monoclinic GaAlIr2Ba4 in No. 6
functional: PET-OMAD-S (machine-learned potential)
enthalpy of mixing ΔH_mix from the R3m end members Ba2IrAl and Ba2IrGa: -0.655 meV per atom